Calculated properties

We ran PBEsol+DMFT on the (110) face of cubic AlCoRh2 (Fm-3m) (4.2 Å thick layer) and found that its largest lasting moment of a d shell in the paramagnet is 1.800 μB and its largest instantaneous moment of a d shell is 1.999 μB.